{"compound": "BaCu", "space_group": "P63/mmc, #194", "system": "structure optimized with r2SCAN", "method": "LAK + Boltzmann transport with a constant mean free path", "remark": "the same calculation in r2SCAN missed its lab check; without dispersion, so weakly bound layers or chains may lie too far apart", "apparent Hall density at T = 295 K based on the magnitude of the average R_H [×10²² cm⁻³]": 0.828, "Hall mobility μ_H at 295 K per nanometer of mean free path [cm2/V·s]": 2.35}
{"compound": "GePtSc", "space_group": "Pnma, #62", "system": "r²SCAN meta-GGA geometry, axes labelled c, a, b from longest to shortest", "method": "r²SCAN + Boltzmann transport with a constant mean free path", "remark": "this method missed its lab check; so anisotropic that a polycrystal's value can lie far from the mean", "apparent Hall density at T = 295 K based on the magnitude of the average R_H [×10²² cm⁻³]": 2.48, "Hall mobility μ_H at 295 K per nanometer of mean free path [cm2/V·s]": 1.43}
{"compound": "yttrium dodecaboride", "space_group": "Fm-3m, #225", "system": "structure optimized with r2SCAN", "method": "r²SCAN+SOC + Boltzmann transport with a constant mean free path", "remark": "the same calculation in r2SCAN missed its lab check", "apparent Hall density at T = 295 K based on the magnitude of the average R_H [×10²² cm⁻³]": 1.32, "Hall mobility μ_H at 295 K per nanometer of mean free path [cm2/V·s]": 2.55}
{"compound": "B2BeIr5Mg2", "space_group": "P4/mbm, #127", "system": "structure optimized with r2SCAN", "method": "r²SCAN+SOC + Boltzmann transport with a constant mean free path", "remark": "the same calculation in r2SCAN missed its lab check; may not be converged; so anisotropic that a polycrystal's value can lie far from the mean", "apparent Hall density at T = 295 K based on the magnitude of the average R_H [×10²² cm⁻³]": 2.28, "Hall mobility μ_H at 295 K per nanometer of mean free path [cm2/V·s]": 1.96}
{"compound": "RhSi", "space_group": "P21/c", "system": "r2SCAN structure, axes a < b < c", "method": "PBEsol + Boltzmann transport with a constant mean free path", "remark": "the same calculation in r2SCAN missed its lab check", "apparent Hall density at T = 295 K based on the magnitude of the average R_H [×10²² cm⁻³]": 0.772, "Hall mobility μ_H at 295 K per nanometer of mean free path [cm2/V·s]": 0.873}
{"compound": "Cs7O", "space_group": "P-6m2, #187", "system": "structure optimized with r2SCAN", "method": "r²SCAN+SOC + Boltzmann transport with a constant mean free path", "remark": "the same calculation in r2SCAN missed its lab check", "apparent Hall density at T = 295 K based on the magnitude of the average R_H [×10²² cm⁻³]": 0.531, "Hall mobility μ_H at 295 K per nanometer of mean free path [cm2/V·s]": 1.72}
{"compound": "Pd2Y3", "space_group": "R-3, #148", "system": "structure optimized with r2SCAN", "method": "r²SCAN + Boltzmann transport with a constant mean free path", "remark": "this method missed its lab check; a lower, magnetic state may exist; the bands' parts of the mean Hall coefficient nearly cancel, so unequal scattering could change even its sign", "apparent Hall density at T = 295 K based on the magnitude of the average R_H [×10²² cm⁻³]": 4.24, "Hall mobility μ_H at 295 K per nanometer of mean free path [cm2/V·s]": 0.546}
{"compound": "BaPtSn3", "space_group": "I4mm", "system": "r2SCAN structure", "method": "r²SCAN+SOC + Boltzmann transport with a constant mean free path", "remark": "the same calculation in r2SCAN missed its lab check", "apparent Hall density at T = 295 K based on the magnitude of the average R_H [×10²² cm⁻³]": 4.68, "Hall mobility μ_H at 295 K per nanometer of mean free path [cm2/V·s]": 0.569}
{"compound": "CsCl-type LaZn", "system": "structure optimized with r2SCAN", "method": "PBEsol + Boltzmann transport with a constant mean free path", "remark": "the same calculation in r2SCAN missed its lab check; the lattice has imaginary phonons at 295 K in one or more functionals", "apparent Hall density at T = 295 K based on the magnitude of the average R_H [×10²² cm⁻³]": 6.30, "Hall mobility μ_H at 295 K per nanometer of mean free path [cm2/V·s]": 0.866}
{"compound": "CaSn3", "space_group": "Pm-3m", "system": "r2SCAN structure", "method": "HSE06 + Boltzmann transport with a constant mean free path", "remark": "the same calculation in r2SCAN missed its lab check; the lattice has imaginary phonons at 295 K in one or more functionals", "apparent Hall density at T = 295 K based on the magnitude of the average R_H [×10²² cm⁻³]": 1.63, "Hall mobility μ_H at 295 K per nanometer of mean free path [cm2/V·s]": 1.94}
{"compound": "La2MgNi2", "space_group": "P4/mbm, #127", "system": "structure optimized with r2SCAN", "method": "LAK + Boltzmann transport with a constant mean free path", "remark": "the same calculation in r2SCAN missed its lab check", "apparent Hall density at T = 295 K based on the magnitude of the average R_H [×10²² cm⁻³]": 4.42, "Hall mobility μ_H at 295 K per nanometer of mean free path [cm2/V·s]": 0.805}
{"compound": "pyrite-type palladium diantimonide", "system": "structure optimized with r2SCAN", "method": "HSE06 + Boltzmann transport with a constant mean free path", "remark": "the same calculation in r2SCAN missed its lab check", "apparent Hall density at T = 295 K based on the magnitude of the average R_H [×10²² cm⁻³]": 0.769, "Hall mobility μ_H at 295 K per nanometer of mean free path [cm2/V·s]": 2.59}
{"compound": "TaNiGe", "space_group": "Pnma", "system": "r2SCAN structure, axes b < a < c", "method": "PBEsol + Boltzmann transport with a constant mean free path", "remark": "the same calculation in r2SCAN missed its lab check", "apparent Hall density at T = 295 K based on the magnitude of the average R_H [×10²² cm⁻³]": 2.63, "Hall mobility μ_H at 295 K per nanometer of mean free path [cm2/V·s]": 1.25}
{"compound": "SrCu2Sn2", "space_group": "C2/m", "system": "r2SCAN structure, axes b < c < a", "method": "PBEsol + Boltzmann transport with a constant mean free path", "remark": "the same calculation in r2SCAN missed its lab check", "apparent Hall density at T = 295 K based on the magnitude of the average R_H [×10²² cm⁻³]": 2.79, "Hall mobility μ_H at 295 K per nanometer of mean free path [cm2/V·s]": 1.46}
{"compound": "Al2Ge2Y", "space_group": "P-3m1, #164", "system": "structure optimized with r2SCAN", "method": "LAK + Boltzmann transport with a constant mean free path", "remark": "the same calculation in r2SCAN missed its lab check; so anisotropic that a polycrystal's value can lie far from the mean", "apparent Hall density at T = 295 K based on the magnitude of the average R_H [×10²² cm⁻³]": 1.37, "Hall mobility μ_H at 295 K per nanometer of mean free path [cm2/V·s]": 2.53}
{"compound": "AgPb3Zr5", "space_group": "P63/mcm, #193", "system": "structure optimized with r2SCAN", "method": "LAK + Boltzmann transport with a constant mean free path", "remark": "the same calculation in r2SCAN missed its lab check; the mean Hall coefficient's sign depends on the scattering that is assumed; so anisotropic that a polycrystal's value can lie far from the mean", "apparent Hall density at T = 295 K based on the magnitude of the average R_H [×10²² cm⁻³]": 4.74, "Hall mobility μ_H at 295 K per nanometer of mean free path [cm2/V·s]": 0.573}
{"compound": "half-Heusler InLiSn", "system": "structure optimized with r2SCAN", "method": "r²SCAN + Boltzmann transport with a constant mean free path", "remark": "this method missed its lab check; its Fermi surface is small, so slight doping could change this greatly; the bands' parts of the mean Hall coefficient nearly cancel, so unequal scattering could change even its sign", "apparent Hall density at T = 295 K based on the magnitude of the average R_H [×10²² cm⁻³]": 0.127, "Hall mobility μ_H at 295 K per nanometer of mean free path [cm2/V·s]": 2.38}
{"compound": "Sn3Zr5", "space_group": "P63/mcm, #193", "system": "structure optimized with r2SCAN", "method": "PBEsol + Boltzmann transport with a constant mean free path", "remark": "the same calculation in r2SCAN missed its lab check", "apparent Hall density at T = 295 K based on the magnitude of the average R_H [×10²² cm⁻³]": 2.91, "Hall mobility μ_H at 295 K per nanometer of mean free path [cm2/V·s]": 0.747}
{"compound": "LaIr2B2C", "space_group": "I4/mmm", "system": "r2SCAN structure", "method": "HSE06 + Boltzmann transport with a constant mean free path", "remark": "the same calculation in r2SCAN missed its lab check", "apparent Hall density at T = 295 K based on the magnitude of the average R_H [×10²² cm⁻³]": 1.92, "Hall mobility μ_H at 295 K per nanometer of mean free path [cm2/V·s]": 2.47}
{"compound": "FePTa", "space_group": "Pnma, #62", "system": "r²SCAN meta-GGA geometry, axes labelled c, a, b from longest to shortest", "method": "LAK + Boltzmann transport with a constant mean free path", "remark": "the same calculation in r2SCAN missed its lab check", "apparent Hall density at T = 295 K based on the magnitude of the average R_H [×10²² cm⁻³]": 2.63, "Hall mobility μ_H at 295 K per nanometer of mean free path [cm2/V·s]": 0.629}
{"compound": "platinum dibismuthide", "space_group": "Pbca, #61", "system": "r2SCAN-relaxed structure, a < b < c", "method": "PBEsol + Boltzmann transport with a constant mean free path", "remark": "the same calculation in r2SCAN missed its lab check; without dispersion, so weakly bound layers or chains may lie too far apart", "apparent Hall density at T = 295 K based on the magnitude of the average R_H [×10²² cm⁻³]": 1.45, "Hall mobility μ_H at 295 K per nanometer of mean free path [cm2/V·s]": 1.18}
{"compound": "HfSiV", "space_group": "P4/nmm, #129", "system": "structure optimized with r2SCAN", "method": "r²SCAN + Boltzmann transport with a constant mean free path", "remark": "this method missed its lab check; so anisotropic that a polycrystal's value can lie far from the mean", "apparent Hall density at T = 295 K based on the magnitude of the average R_H [×10²² cm⁻³]": 4.17, "Hall mobility μ_H at 295 K per nanometer of mean free path [cm2/V·s]": 0.906}
{"compound": "LaPdSn", "space_group": "Pnma, #62", "system": "r²SCAN meta-GGA geometry, axes labelled c, a, b from longest to shortest", "method": "HSE06 + Boltzmann transport with a constant mean free path", "remark": "the same calculation in r2SCAN missed its lab check", "apparent Hall density at T = 295 K based on the magnitude of the average R_H [×10²² cm⁻³]": 2.35, "Hall mobility μ_H at 295 K per nanometer of mean free path [cm2/V·s]": 1.26}
{"compound": "Ge2NiY", "space_group": "Cmcm, #63", "system": "structure optimized with r2SCAN, axes chosen so that b > c > a", "method": "PBEsol + Boltzmann transport with a constant mean free path", "remark": "the same calculation in r2SCAN missed its lab check", "apparent Hall density at T = 295 K based on the magnitude of the average R_H [×10²² cm⁻³]": 2.52, "Hall mobility μ_H at 295 K per nanometer of mean free path [cm2/V·s]": 1.66}
{"compound": "Al3CaPd2", "space_group": "P6/mmm, #191", "system": "structure optimized with r2SCAN", "method": "PBEsol + Boltzmann transport with a constant mean free path", "remark": "the same calculation in r2SCAN missed its lab check", "apparent Hall density at T = 295 K based on the magnitude of the average R_H [×10²² cm⁻³]": 9.81, "Hall mobility μ_H at 295 K per nanometer of mean free path [cm2/V·s]": 0.371}
{"compound": "niobium(II) sulfide", "space_group": "P-6m2, #187", "system": "structure optimized with r2SCAN", "method": "HSE06 + Boltzmann transport with a constant mean free path", "remark": "the same calculation in r2SCAN missed its lab check", "apparent Hall density at T = 295 K based on the magnitude of the average R_H [×10²² cm⁻³]": 5.90, "Hall mobility μ_H at 295 K per nanometer of mean free path [cm2/V·s]": 1.31}
{"compound": "LaRh3", "space_group": "R-3m, #166", "system": "structure optimized with r2SCAN", "method": "PBEsol + Boltzmann transport with a constant mean free path", "remark": "the same calculation in r2SCAN missed its lab check", "apparent Hall density at T = 295 K based on the magnitude of the average R_H [×10²² cm⁻³]": 13.2, "Hall mobility μ_H at 295 K per nanometer of mean free path [cm2/V·s]": 0.387}
{"compound": "Chevrel-phase AgMo6S8", "system": "structure optimized with r2SCAN", "method": "r²SCAN + Boltzmann transport with a constant mean free path", "remark": "this method missed its lab check; the bands' parts of the mean Hall coefficient nearly cancel, so unequal scattering could change even its sign", "apparent Hall density at T = 295 K based on the magnitude of the average R_H [×10²² cm⁻³]": 21.7, "Hall mobility μ_H at 295 K per nanometer of mean free path [cm2/V·s]": 0.0846}
{"compound": "H4Li4Rh", "space_group": "I4/m, #87", "system": "structure optimized with r2SCAN", "method": "r²SCAN + Boltzmann transport with a constant mean free path", "remark": "this method missed its lab check", "apparent Hall density at T = 295 K based on the magnitude of the average R_H [×10²² cm⁻³]": 1.88, "Hall mobility μ_H at 295 K per nanometer of mean free path [cm2/V·s]": 1.63}
{"compound": "CuLi2Sn", "space_group": "F-43m, #216", "system": "structure optimized with r2SCAN", "method": "r²SCAN+SOC + Boltzmann transport with a constant mean free path", "remark": "the same calculation in r2SCAN missed its lab check", "apparent Hall density at T = 295 K based on the magnitude of the average R_H [×10²² cm⁻³]": 2.85, "Hall mobility μ_H at 295 K per nanometer of mean free path [cm2/V·s]": 1.94}
{"compound": "GaLuPd", "space_group": "Pnma, #62", "system": "r²SCAN meta-GGA geometry, axes labelled c, a, b from longest to shortest", "method": "LAK + Boltzmann transport with a constant mean free path", "remark": "the same calculation in r2SCAN missed its lab check; may not be converged; so anisotropic that a polycrystal's value can lie far from the mean", "apparent Hall density at T = 295 K based on the magnitude of the average R_H [×10²² cm⁻³]": 41.3, "Hall mobility μ_H at 295 K per nanometer of mean free path [cm2/V·s]": 0.109}
{"compound": "Ga6Y", "space_group": "P4/nbm, #125", "system": "structure optimized with r2SCAN", "method": "HSE06 + Boltzmann transport with a constant mean free path", "remark": "the same calculation in r2SCAN missed its lab check; so anisotropic that a polycrystal's value can lie far from the mean", "apparent Hall density at T = 295 K based on the magnitude of the average R_H [×10²² cm⁻³]": 1.91, "Hall mobility μ_H at 295 K per nanometer of mean free path [cm2/V·s]": 1.25}